Calculated properties

HfZrO4 [Pc], Sr on Hf's site, polar orthorhombic phase, Hf and Zr in alternate (001) planes, charge -1, spin 1/2, about C1 symmetry, nucleus: Zr with 7 O at 2.01 to 2.35 Å, 2.1 Å from the atom with the most spin
functional: PBEsol on HSE06 geometries
remark: this charge is never the stable one; the isotropic part is numerically unsure by about 3 MHz; the isotropic part lacks core polarization
a_iso(⁹¹Zr): 9.81 MHz

monoclinic ZrO2 [P2_1/c], Ti replacing Zr complexed with N replacing O, charge +2, spin 1/2, on the O site with 3 Zr at a mean 2.09 Å, about C1 symmetry, nucleus: Zr with 6 O at 2.05 to 2.27 Å and 1 N at 2.37 Å, 2.37 Å from the atom with the most spin
functional: DD-PBE0 on HSE06 geometries
remark: hardly checked against measurements for such a metal; the isotropic part is numerically unsure by about 3 MHz; the isotropic part lacks core polarization
a_iso(⁹¹Zr): 6.09 MHz